1. Sc2Ba3Ge4O14 (C2): r2SCAN shifted to the HSE06 gap optical absorption edge at 1 μm⁻¹ (direct transitions only) 5.08 eV, calculated onset energy in excess of the band gap E_g 0.39 eV, optical absorption edge at 10 μm⁻¹ (direct transitions only) 6.39 eV, absorption coefficient at 589 nm from direct transitions 0.00 per μm, maximum theoretical PV efficiency for a 0.5-micrometer-thick absorber (direct absorption only) 0.0 %
2. TlPbInBr6 (P-31c): r2SCAN+rVV10 shifted to the HSE06 gap optical absorption edge at 1 μm⁻¹ (direct transitions only) 3.44 eV, calculated onset energy in excess of the band gap E_g 0.36 eV, optical absorption edge at 10 μm⁻¹ (direct transitions only) 3.57 eV, absorption coefficient at 589 nm from direct transitions 0.00 per μm, maximum theoretical PV efficiency for a 0.5-micrometer-thick absorber (direct absorption only) 1.4 %
3. C3H6O2 (P2_1/c): r2SCAN+rVV10 shifted to the HSE06 gap optical absorption edge at 1 μm⁻¹ (direct transitions only) 7.00 eV, calculated onset energy in excess of the band gap E_g 0.21 eV, optical absorption edge at 10 μm⁻¹ (direct transitions only) 8.15 eV, absorption coefficient at 589 nm from direct transitions 0.00 per μm, maximum theoretical PV efficiency for a 0.5-micrometer-thick absorber (direct absorption only) 0.0 %
4. ZnHSe (C2/m): r2SCAN+rVV10 shifted to the HSE06 gap optical absorption edge at 1 μm⁻¹ (direct transitions only) 3.50 eV, calculated onset energy in excess of the band gap E_g 0.47 eV, optical absorption edge at 10 μm⁻¹ (direct transitions only) 3.73 eV, absorption coefficient at 589 nm from direct transitions 0.00 per μm, maximum theoretical PV efficiency for a 0.5-micrometer-thick absorber (direct absorption only) 1.3 %
5. Sr2CmNbO6 (P2_1/c): r2SCAN shifted to the HSE06 gap optical absorption edge at 1 μm⁻¹ (direct transitions only) 4.19 eV, calculated onset energy in excess of the band gap E_g 0.14 eV, optical absorption edge at 10 μm⁻¹ (direct transitions only) 4.31 eV, absorption coefficient at 589 nm from direct transitions 0.00 per μm, maximum theoretical PV efficiency for a 0.5-micrometer-thick absorber (direct absorption only) 0.0 %
6. potassium vanadium chloride KVCl3 (P6_3/mmc): r2SCAN+U+rVV10 shifted to the HSE06 gap optical absorption edge at 1 μm⁻¹ (direct transitions only) 4.46 eV, calculated onset energy in excess of the band gap E_g 0.11 eV, optical absorption edge at 10 μm⁻¹ (direct transitions only) 5.17 eV, absorption coefficient at 589 nm from direct transitions 0.00 per μm, maximum theoretical PV efficiency for a 0.5-micrometer-thick absorber (direct absorption only) 0.0 %
7. C5H2N2O6U (C2/c): r2SCAN+rVV10 shifted to the HSE06 gap optical absorption edge at 1 μm⁻¹ (direct transitions only) 3.62 eV, calculated onset energy in excess of the band gap E_g 0.00 eV, optical absorption edge at 10 μm⁻¹ (direct transitions only) 4.44 eV, absorption coefficient at 589 nm from direct transitions 0.00 per μm, maximum theoretical PV efficiency for a 0.5-micrometer-thick absorber (direct absorption only) 0.8 %
8. Ba2CuPuO6 (I4/m): r2SCAN shifted to the HSE06 gap optical absorption edge at 1 μm⁻¹ (direct transitions only) 3.34 eV, calculated onset energy in excess of the band gap E_g 0.52 eV, optical absorption edge at 10 μm⁻¹ (direct transitions only) 3.64 eV, absorption coefficient at 589 nm from direct transitions 0.00 per μm, maximum theoretical PV efficiency for a 0.5-micrometer-thick absorber (direct absorption only) 1.9 %
9. ReSrO4Cl (C2/m): r2SCAN shifted to the HSE06 gap optical absorption edge at 1 μm⁻¹ (direct transitions only) 3.94 eV, calculated onset energy in excess of the band gap E_g 0.45 eV, optical absorption edge at 10 μm⁻¹ (direct transitions only) 4.49 eV, absorption coefficient at 589 nm from direct transitions 0.00 per μm, maximum theoretical PV efficiency for a 0.5-micrometer-thick absorber (direct absorption only) 0.1 %
10. cesium aluminum titanium oxide CsAlTiO4 (Imm2): r2SCAN shifted to the HSE06 gap optical absorption edge at 1 μm⁻¹ (direct transitions only) 5.88 eV, calculated onset energy in excess of the band gap E_g 0.08 eV, optical absorption edge at 10 μm⁻¹ (direct transitions only) 6.09 eV, absorption coefficient at 589 nm from direct transitions 0.00 per μm, maximum theoretical PV efficiency for a 0.5-micrometer-thick absorber (direct absorption only) 0.0 %
11. Eu2ClF3 (P-4m2): r2SCAN shifted to the HSE06 gap optical absorption edge at 1 μm⁻¹ (direct transitions only) 3.57 eV, calculated onset energy in excess of the band gap E_g 0.71 eV, optical absorption edge at 10 μm⁻¹ (direct transitions only) 3.76 eV, absorption coefficient at 589 nm from direct transitions 0.00 per μm, maximum theoretical PV efficiency for a 0.5-micrometer-thick absorber (direct absorption only) 1.7 %
12. cesium sodium neptunium fluoride CsNa2NpF6 (R3): r2SCAN shifted to the HSE06 gap optical absorption edge at 1 μm⁻¹ (direct transitions only) 3.52 eV, calculated onset energy in excess of the band gap E_g 0.24 eV, optical absorption edge at 10 μm⁻¹ (direct transitions only) 5.30 eV, absorption coefficient at 589 nm from direct transitions 0.00 per μm, maximum theoretical PV efficiency for a 0.5-micrometer-thick absorber (direct absorption only) 0.9 %
13. Ruddlesden–Popper Ta2CaLi2O7 (Pnma): r2SCAN shifted to the HSE06 gap optical absorption edge at 1 μm⁻¹ (direct transitions only) 4.89 eV, calculated onset energy in excess of the band gap E_g 0.33 eV, optical absorption edge at 10 μm⁻¹ (direct transitions only) 5.50 eV, absorption coefficient at 589 nm from direct transitions 0.00 per μm, maximum theoretical PV efficiency for a 0.5-micrometer-thick absorber (direct absorption only) 0.0 %
14. BaTiP2O8 (C2/m): r2SCAN shifted to the HSE06 gap optical absorption edge at 1 μm⁻¹ (direct transitions only) 4.59 eV, calculated onset energy in excess of the band gap E_g 0.14 eV, optical absorption edge at 10 μm⁻¹ (direct transitions only) 4.89 eV, absorption coefficient at 589 nm from direct transitions 0.00 per μm, maximum theoretical PV efficiency for a 0.5-micrometer-thick absorber (direct absorption only) 0.0 %
15. SnZnP4O12 (C2/c): r2SCAN shifted to the HSE06 gap optical absorption edge at 1 μm⁻¹ (direct transitions only) 5.36 eV, calculated onset energy in excess of the band gap E_g 0.10 eV, optical absorption edge at 10 μm⁻¹ (direct transitions only) 5.41 eV, absorption coefficient at 589 nm from direct transitions 0.00 per μm, maximum theoretical PV efficiency for a 0.5-micrometer-thick absorber (direct absorption only) 0.0 %
16. BiZnInF6 (P312): r2SCAN shifted to the HSE06 gap optical absorption edge at 1 μm⁻¹ (direct transitions only) 4.50 eV, calculated onset energy in excess of the band gap E_g 0.13 eV, optical absorption edge at 10 μm⁻¹ (direct transitions only) 4.58 eV, absorption coefficient at 589 nm from direct transitions 0.00 per μm, maximum theoretical PV efficiency for a 0.5-micrometer-thick absorber (direct absorption only) 0.0 %
17. C13H9NO2 (P21): r2SCAN+rVV10 shifted to the HSE06 gap optical absorption edge at 1 μm⁻¹ (direct transitions only) 3.16 eV, calculated onset energy in excess of the band gap E_g 0.01 eV, optical absorption edge at 10 μm⁻¹ (direct transitions only) 3.17 eV, absorption coefficient at 589 nm from direct transitions 0.00 per μm, maximum theoretical PV efficiency for a 0.5-micrometer-thick absorber (direct absorption only) 3.1 %
18. C6H6ClN (P2_1/c): r2SCAN+rVV10 shifted to the HSE06 gap optical absorption edge at 1 μm⁻¹ (direct transitions only) 5.23 eV, calculated onset energy in excess of the band gap E_g 0.05 eV, optical absorption edge at 10 μm⁻¹ (direct transitions only) 5.56 eV, absorption coefficient at 589 nm from direct transitions 0.00 per μm, maximum theoretical PV efficiency for a 0.5-micrometer-thick absorber (direct absorption only) 0.0 %
19. manganite (MnO2H): r2SCAN+U shifted to the HSE06 gap optical absorption edge at 1 μm⁻¹ (direct transitions only) 3.34 eV, calculated onset energy in excess of the band gap E_g 0.10 eV, optical absorption edge at 10 μm⁻¹ (direct transitions only) 3.52 eV, absorption coefficient at 589 nm from direct transitions 0.00 per μm, maximum theoretical PV efficiency for a 0.5-micrometer-thick absorber (direct absorption only) 2.1 %
20. Rb2CsSbCl6 (R3): r2SCAN+rVV10 shifted to the HSE06 gap optical absorption edge at 1 μm⁻¹ (direct transitions only) 4.54 eV, calculated onset energy in excess of the band gap E_g 0.01 eV, optical absorption edge at 10 μm⁻¹ (direct transitions only) 4.57 eV, absorption coefficient at 589 nm from direct transitions 0.00 per μm, maximum theoretical PV efficiency for a 0.5-micrometer-thick absorber (direct absorption only) 0.0 %
21. C8H4MnO4 (P2/c): r2SCAN+rVV10 shifted to the HSE06 gap optical absorption edge at 1 μm⁻¹ (direct transitions only) 3.50 eV, calculated onset energy in excess of the band gap E_g 0.02 eV, optical absorption edge at 10 μm⁻¹ (direct transitions only) 3.63 eV, absorption coefficient at 589 nm from direct transitions 0.00 per μm, maximum theoretical PV efficiency for a 0.5-micrometer-thick absorber (direct absorption only) 1.2 %
22. C11H8IN3O2 (P-1): r2SCAN+rVV10 shifted to the HSE06 gap optical absorption edge at 1 μm⁻¹ (direct transitions only) 3.47 eV, calculated onset energy in excess of the band gap E_g 0.02 eV, optical absorption edge at 10 μm⁻¹ (direct transitions only) 3.63 eV, absorption coefficient at 589 nm from direct transitions 0.00 per μm, maximum theoretical PV efficiency for a 0.5-micrometer-thick absorber (direct absorption only) 1.2 %
23. Na2VSiO7C (P2_1/m): r2SCAN+U shifted to the HSE06 gap optical absorption edge at 1 μm⁻¹ (direct transitions only) 3.03 eV, calculated onset energy in excess of the band gap E_g 0.14 eV, optical absorption edge at 10 μm⁻¹ (direct transitions only) 4.67 eV, absorption coefficient at 589 nm from direct transitions 0.00 per μm, maximum theoretical PV efficiency for a 0.5-micrometer-thick absorber (direct absorption only) 3.5 %
24. BaN2H14B2 (Pnc2): r2SCAN+rVV10 shifted to the HSE06 gap optical absorption edge at 1 μm⁻¹ (direct transitions only) 7.01 eV, calculated onset energy in excess of the band gap E_g 0.05 eV, optical absorption edge at 10 μm⁻¹ (direct transitions only) 7.85 eV, absorption coefficient at 589 nm from direct transitions 0.00 per μm, maximum theoretical PV efficiency for a 0.5-micrometer-thick absorber (direct absorption only) 0.0 %